Relaxed structures from a DFT study of the reaction In(CH3)2* → InCH3* + CH3* (decomposition of an adsorbed fragment; the group's CH3 moves to a surface Si atom that is three or more bonds from its site, and its In atom bonds to a surface Si atom that is two bonds from its site) at the two atoms of one dimer (Si-In(CH3)2 and Si-CH3) on otherwise clean Si0.5Ge0.5(001)-2×1, strained to the lattice of Si (−2.0%)

They can include metastable forms and reference structures, such as a clean host or a free molecule. Learned potentials proposed many of the starting structures, and made any amorphous part.

A slab (C3Ge55H41InSi57), relaxed in r2SCAN+rVV10 with the first 64 atoms held:
157
Lattice="15.3748 0 0 0 15.3748 0 0 0 27.5" pbc="T T F"
H 1.922 0.803 6.033
H 5.766 0.766 6
H 9.609 0.803 6.033
H 13.453 0.766 6
H 1.922 3.04 6.033
H 9.609 3.04 6.033
H 5.766 3.078 6
H 13.453 3.078 6
H 1.922 4.647 6.033
H 5.766 4.647 6.033
H 9.609 4.61 6
H 13.453 4.61 6
H 1.922 6.884 6.033
H 5.766 6.884 6.033
H 9.609 6.922 6
H 13.453 6.922 6
H 1.922 8.453 6
H 5.766 8.453 6
H 9.609 8.453 6
H 13.453 8.491 6.033
H 13.453 10.728 6.033
H 1.922 10.765 6
H 5.766 10.765 6
H 9.609 10.765 6
H 1.922 12.335 6.033
H 5.766 12.335 6.033
H 9.609 12.297 6
H 13.453 12.335 6.033
H 1.922 14.571 6.033
H 5.766 14.571 6.033
H 9.609 14.609 6
H 13.453 14.571 6.033
Si 1.922 1.922 7.018
Ge 5.766 1.922 7.018
Si 9.609 1.922 7.018
Ge 13.453 1.922 7.018
Si 1.922 5.766 7.018
Si 5.766 5.766 7.018
Ge 9.609 5.766 7.018
Ge 13.453 5.766 7.018
Ge 1.922 9.609 7.018
Ge 5.766 9.609 7.018
Ge 9.609 9.609 7.018
Si 13.453 9.609 7.018
Si 1.922 13.453 7.018
Si 5.766 13.453 7.018
Ge 9.609 13.453 7.018
Si 13.453 13.453 7.018
Si 0 1.922 8.424
Ge 3.844 1.922 8.424
Si 7.687 1.922 8.424
Ge 11.531 1.922 8.424
Ge 0 5.766 8.424
Si 3.844 5.766 8.424
Ge 7.687 5.766 8.424
Ge 11.531 5.766 8.424
Ge 0 9.609 8.424
Si 3.844 9.609 8.424
Si 7.687 9.609 8.424
Si 11.531 9.609 8.424
Ge 0 13.453 8.424
Ge 3.844 13.453 8.424
Si 7.687 13.453 8.424
Si 11.531 13.453 8.424
Si 7.673 0 9.79
Si 15.318 0.028 9.811
Ge 7.653 3.818 9.837
Si 11.572 3.847 9.84
Ge 15.317 3.816 9.849
Si 3.887 3.871 9.79
Ge 3.849 7.683 9.821
Ge 11.567 7.711 9.829
Si 15.365 7.686 9.816
Ge 3.869 11.506 9.827
Si 7.697 11.529 9.77
Si 11.562 11.541 9.772
Si 15.356 11.536 9.822
Ge 7.68 7.71 9.852
Ge 11.544 15.341 9.867
Ge 3.838 15.371 9.881
Si 1.846 0.027 11.148
Ge 1.97 3.815 11.145
Si 1.887 7.715 11.137
Si 1.902 11.511 11.118
Si 9.629 11.55 11.071
Ge 9.627 3.812 11.19
Si 9.64 7.704 11.161
Si 9.553 15.344 11.167
Si 13.472 0.005 11.299
Si 13.418 3.826 11.309
Ge 5.732 3.852 11.33
Ge 5.751 7.675 11.349
Ge 13.499 7.719 11.302
Ge 5.822 11.521 11.276
Ge 13.453 11.561 11.286
Ge 5.804 15.365 11.324
Si 9.689 9.645 12.393
Si 1.917 1.896 12.523
Si 9.588 1.861 12.533
Ge 1.913 5.792 12.538
Si 1.922 9.626 12.462
Ge 1.889 13.444 12.497
Si 9.575 13.416 12.481
Ge 9.562 5.799 12.568
Si 13.426 1.921 12.684
Si 13.505 9.638 12.728
Si 13.455 13.496 12.731
Ge 5.721 1.915 12.813
Ge 13.488 5.753 12.762
Ge 5.775 9.619 12.79
Ge 5.778 13.424 12.808
Ge 5.787 5.761 12.864
Si 7.915 9.626 13.865
Ge 0.03 1.876 14.032
Si 0.116 9.554 13.987
Ge 11.473 9.609 13.983
Si 3.698 9.693 14.024
Ge 11.405 13.543 14.003
Ge 11.455 1.829 14.053
Si 3.684 1.993 14.079
Ge 7.776 2.001 14.147
Ge 11.473 5.843 14.136
Si 0.085 5.928 14.122
Si 3.734 13.272 14.074
Si 7.809 13.34 14.093
Si 0.023 13.584 14.077
Ge 3.76 5.627 14.22
Ge 7.804 5.742 14.266
Si 0.939 3.901 14.842
Si 2.806 7.691 14.815
Si 0.941 11.581 14.772
Si 10.529 3.834 14.878
Ge 2.851 15.307 14.883
Si 8.726 15.338 14.866
Si 8.4 7.843 15.329
Si 10.797 7.779 15.345
Si 8.415 11.416 15.327
Ge 10.863 11.553 15.297
Si 0.576 7.783 15.521
Ge 3.215 11.479 15.647
Ge 0.47 0.011 15.687
Ge 3.193 3.739 15.747
Ge 11.005 15.357 15.685
Ge 8.293 3.818 15.807
H 12.65 7.79 17.004
In 7.337 9.633 16.969
H 12.737 11.454 17.021
C 11.559 7.77 17.066
C 11.663 11.626 17.095
H 11.49 12.616 17.518
H 11.26 6.865 17.6
H 11.231 8.633 17.647
H 11.221 10.876 17.749
H 4.994 8.783 18.062
H 5.097 10.556 18.23
C 5.645 9.619 18.316
H 6.005 9.493 19.337

A slab (C3Ge55H43InSi57), relaxed in r2SCAN+rVV10 with the first 64 atoms held:
159
Lattice="15.3748 0 0 0 15.3748 0 0 0 27.5" pbc="T T F"
H 1.922 0.803 6.033
H 5.766 0.766 6
H 9.609 0.803 6.033
H 13.453 0.766 6
H 1.922 3.04 6.033
H 9.609 3.04 6.033
H 5.766 3.078 6
H 13.453 3.078 6
H 1.922 4.647 6.033
H 5.766 4.647 6.033
H 9.609 4.61 6
H 13.453 4.61 6
H 1.922 6.884 6.033
H 5.766 6.884 6.033
H 9.609 6.921 6
H 13.453 6.921 6
H 1.922 8.453 6
H 5.766 8.453 6
H 9.609 8.453 6
H 13.453 8.491 6.033
H 13.453 10.728 6.033
H 1.922 10.765 6
H 5.766 10.765 6
H 9.609 10.765 6
H 1.922 12.335 6.033
H 5.766 12.335 6.033
H 9.609 12.297 6
H 13.453 12.335 6.033
H 1.922 14.571 6.033
H 5.766 14.571 6.033
H 9.609 14.609 6
H 13.453 14.571 6.033
Si 1.922 1.922 7.018
Ge 5.766 1.922 7.018
Si 9.609 1.922 7.018
Ge 13.453 1.922 7.018
Si 1.922 5.766 7.018
Si 5.766 5.766 7.018
Ge 9.609 5.766 7.018
Ge 13.453 5.766 7.018
Ge 1.922 9.609 7.018
Ge 5.766 9.609 7.018
Ge 9.609 9.609 7.018
Si 13.453 9.609 7.018
Si 1.922 13.453 7.018
Si 5.766 13.453 7.018
Ge 9.609 13.453 7.018
Si 13.453 13.453 7.018
Si 0 1.922 8.424
Ge 3.844 1.922 8.424
Si 7.687 1.922 8.424
Ge 11.531 1.922 8.424
Ge 0 5.766 8.424
Si 3.844 5.766 8.424
Ge 7.687 5.766 8.424
Ge 11.531 5.766 8.424
Ge 0 9.609 8.424
Si 3.844 9.609 8.424
Si 7.687 9.609 8.424
Si 11.531 9.609 8.424
Ge 0 13.453 8.424
Ge 3.844 13.453 8.424
Si 7.687 13.453 8.424
Si 11.531 13.453 8.424
Si 7.675 0.001 9.79
Si 15.322 0.028 9.813
Ge 7.648 3.818 9.838
Si 11.562 3.845 9.84
Ge 15.311 3.812 9.845
Si 3.876 3.87 9.795
Ge 3.862 7.684 9.814
Ge 7.678 7.71 9.849
Ge 11.568 7.71 9.827
Si 15.372 7.688 9.808
Ge 3.865 11.504 9.83
Si 7.693 11.531 9.769
Si 11.56 11.542 9.768
Si 15.365 11.534 9.825
Ge 11.548 15.341 9.87
Ge 3.837 15.372 9.882
Si 1.896 7.711 11.116
Si 1.905 11.493 11.138
Si 9.628 11.555 11.066
Si 1.846 0.023 11.156
Ge 1.951 3.811 11.151
Ge 9.619 3.817 11.197
Si 9.639 7.7 11.153
Si 9.556 15.347 11.168
Si 13.477 0.003 11.305
Si 13.41 3.816 11.302
Ge 5.727 3.863 11.33
Ge 13.506 7.717 11.291
Ge 5.82 11.52 11.278
Ge 13.454 11.568 11.275
Ge 5.805 15.371 11.325
Ge 5.758 7.68 11.354
Si 9.674 9.645 12.375
Si 1.914 1.892 12.539
Si 9.586 1.863 12.537
Ge 1.943 5.796 12.499
Si 1.961 9.595 12.47
Ge 1.899 13.438 12.503
Si 9.586 13.418 12.481
Ge 9.561 5.807 12.58
Si 13.43 1.919 12.693
Ge 13.471 5.747 12.743
Si 13.498 9.642 12.706
Si 13.47 13.489 12.737
Ge 5.72 1.925 12.811
Ge 5.764 9.627 12.799
Ge 5.784 13.429 12.804
Ge 5.773 5.765 12.869
Si 7.91 9.636 13.856
Ge 11.465 9.603 13.95
Si 0.115 9.607 13.953
Si 3.696 9.661 14.049
Ge 11.418 13.561 14.006
Ge 0.026 1.842 14.061
Ge 11.455 1.831 14.056
Si 3.691 2.021 14.091
Si 0.098 5.825 14.052
Ge 11.475 5.847 14.149
Si 3.744 13.305 14.077
Si 7.818 13.355 14.085
Si 0.039 13.566 14.088
Ge 7.771 2.012 14.152
Ge 3.709 5.725 14.157
Ge 7.795 5.757 14.27
Si 0.996 3.842 14.849
Si 1 11.588 14.796
Si 10.526 3.837 14.882
Ge 2.863 15.336 14.896
Si 8.728 15.352 14.869
Si 0.75 7.746 15.245
Ge 10.854 11.548 15.25
Si 3.152 7.743 15.304
Si 10.793 7.797 15.339
Si 8.391 7.869 15.331
Si 8.413 11.421 15.31
Ge 3.271 11.494 15.631
Ge 3.248 3.808 15.71
Ge 0.479 15.359 15.702
Ge 11.009 15.359 15.695
Ge 8.291 3.831 15.809
H 0.142 7.784 16.61
H 11.458 11.519 16.667
H 12.654 7.812 16.989
H 4.866 7.698 17.102
C 3.775 7.763 17.083
C 11.566 7.876 17.055
In 7.529 9.671 17.094
H 11.31 8.817 17.547
H 3.382 6.903 17.63
H 3.473 8.675 17.6
H 11.208 7.051 17.675
H 5.296 10.318 18.483
C 6.22 9.839 18.807
H 6.002 8.86 19.23
H 6.704 10.47 19.553

A slab (C3Ge55H41InSi57), relaxed in r2SCAN+rVV10 with the first 64 atoms held:
157
Lattice="15.3748 0 0 0 15.3748 0 0 0 27.5" pbc="T T F"
H 1.922 0.803 6.033
H 5.766 0.766 6
H 9.609 0.803 6.033
H 13.453 0.766 6
H 1.922 3.04 6.033
H 9.609 3.04 6.033
H 5.766 3.078 6
H 13.453 3.078 6
H 1.922 4.647 6.033
H 5.766 4.647 6.033
H 9.609 4.61 6
H 13.453 4.61 6
H 1.922 6.884 6.033
H 5.766 6.884 6.033
H 9.609 6.921 6
H 13.453 6.921 6
H 1.922 8.453 6
H 5.766 8.453 6
H 9.609 8.453 6
H 13.453 8.491 6.033
H 13.453 10.728 6.033
H 1.922 10.765 6
H 5.766 10.765 6
H 9.609 10.765 6
H 1.922 12.335 6.033
H 5.766 12.335 6.033
H 9.609 12.297 6
H 13.453 12.335 6.033
H 1.922 14.571 6.033
H 5.766 14.571 6.033
H 9.609 14.609 6
H 13.453 14.571 6.033
Si 1.922 1.922 7.018
Ge 5.766 1.922 7.018
Si 9.609 1.922 7.018
Ge 13.453 1.922 7.018
Si 1.922 5.766 7.018
Si 5.766 5.766 7.018
Ge 9.609 5.766 7.018
Ge 13.453 5.766 7.018
Ge 1.922 9.609 7.018
Ge 5.766 9.609 7.018
Ge 9.609 9.609 7.018
Si 13.453 9.609 7.018
Si 1.922 13.453 7.018
Si 5.766 13.453 7.018
Ge 9.609 13.453 7.018
Si 13.453 13.453 7.018
Si 0 1.922 8.424
Ge 3.844 1.922 8.424
Si 7.687 1.922 8.424
Ge 11.531 1.922 8.424
Ge 0 5.766 8.424
Si 3.844 5.766 8.424
Ge 7.687 5.766 8.424
Ge 11.531 5.766 8.424
Ge 0 9.609 8.424
Si 3.844 9.609 8.424
Si 7.687 9.609 8.424
Si 11.531 9.609 8.424
Ge 0 13.453 8.424
Ge 3.844 13.453 8.424
Si 7.687 13.453 8.424
Si 11.531 13.453 8.424
Si 7.677 0.001 9.79
Si 15.323 0.028 9.812
Ge 7.647 3.818 9.837
Si 11.561 3.845 9.84
Ge 15.311 3.813 9.845
Si 3.877 3.871 9.795
Ge 3.855 7.684 9.817
Ge 7.674 7.709 9.848
Ge 11.565 7.71 9.826
Si 15.372 7.688 9.808
Ge 3.867 11.504 9.83
Si 7.696 11.532 9.771
Si 11.561 11.543 9.768
Si 15.367 11.534 9.826
Ge 11.547 15.34 9.87
Ge 3.839 15.372 9.88
Ge 1.952 3.809 11.15
Si 1.889 7.71 11.127
Si 1.907 11.492 11.138
Si 9.632 11.555 11.071
Si 1.849 0.023 11.152
Ge 9.618 3.816 11.197
Si 9.636 7.699 11.152
Si 9.558 15.342 11.172
Si 13.478 0.005 11.302
Si 13.41 3.816 11.301
Ge 5.728 3.863 11.329
Ge 13.505 7.716 11.288
Ge 5.823 11.522 11.278
Ge 13.455 11.569 11.275
Ge 5.806 15.372 11.322
Ge 5.753 7.679 11.353
Si 9.668 9.644 12.375
Si 1.916 1.889 12.535
Si 9.586 1.86 12.536
Ge 1.946 5.793 12.51
Si 1.961 9.597 12.481
Ge 1.903 13.44 12.498
Si 9.585 13.412 12.495
Ge 9.558 5.806 12.579
Si 13.431 1.921 12.691
Ge 13.465 5.748 12.741
Si 13.493 9.641 12.702
Si 13.474 13.492 12.734
Ge 5.72 1.925 12.81
Ge 5.764 9.627 12.797
Ge 5.786 13.432 12.804
Ge 5.774 5.764 12.869
Si 7.905 9.634 13.856
Ge 11.467 9.604 13.95
Si 0.1 9.61 13.961
Ge 11.433 13.573 14.014
Ge 0.028 1.843 14.054
Ge 11.455 1.837 14.052
Si 3.691 2.023 14.088
Si 0.083 5.824 14.06
Ge 11.472 5.85 14.149
Si 3.702 9.664 14.052
Si 3.745 13.305 14.074
Si 7.813 13.356 14.094
Si 0.044 13.57 14.081
Ge 7.77 2.013 14.152
Ge 3.716 5.719 14.163
Ge 7.794 5.758 14.271
Si 0.993 3.844 14.847
Si 0.997 11.589 14.792
Si 10.525 3.839 14.88
Ge 2.863 15.337 14.893
Si 8.728 15.355 14.867
Si 0.775 7.744 15.197
Si 3.171 7.742 15.304
Si 10.792 7.8 15.339
Si 8.389 7.87 15.333
Si 8.404 11.419 15.31
Ge 10.855 11.552 15.26
Ge 3.269 11.497 15.631
Ge 3.246 3.804 15.713
Ge 0.48 15.361 15.699
Ge 11.01 15.372 15.695
Ge 8.291 3.832 15.809
H 12.658 7.817 16.982
H 4.898 7.692 17.08
C 3.807 7.761 17.077
C 11.57 7.886 17.052
In 7.522 9.671 17.096
H 11.32 8.835 17.533
H 3.417 6.904 17.63
H 3.515 8.676 17.596
H 11.21 7.07 17.682
H 5.313 10.343 18.507
C 6.232 9.849 18.823
H 6.003 8.873 19.247
H 6.732 10.472 19.565
